DFT results

Formula & System & Method & Remark & Result \\
\hline
gas-phase dissociation GeCl(NMe2) → GeCl + NMe2 & - & CCSD(T)//ωB97X-D3(BJ) & not checked against measurements & bond dissociation energy at 0 K 3.42 eV \\
free-standing (001) slab of tetragonal (P42/nmc) ZrO$_2$ with 8 cation layers & Miller indices based on a 3.6 × 3.6 × 5.2 Å unit cell, relaxed in-plane lattice constants, areas taken before relaxation, unpassivated & HSE06 on r2SCAN+rVV10 geometries & not checked against measurements; the film left that phase as it relaxed, and what it became depends on the search; the k-mesh can miss a band edge & ionisation energy (mean of both faces) 9.02 eV; electron affinity (mean of both faces) 3.51 eV; computed band gap (counting any surface states) 5.5 eV \\